Calculated properties

the H-transfer step from adsorbed CH3C(C)C(C)CH to the Ru(10-11) surface, CH3C(C)C(C)CH* → CH2C(C)C(C)CH* + H* was studied in rev-vdW-DF2, where its carbon-hydrogen distance in the activated complex (bond being broken) equals 1.53 Å, its ν‡ (magnitude of the imaginary frequency, fixed slab) equals 967 cm⁻¹, its transition-state net Bader charge of the adsorbate equals -1.52 e and its E_ZPE(TS) − E_ZPE(IS) equals -0.14 eV.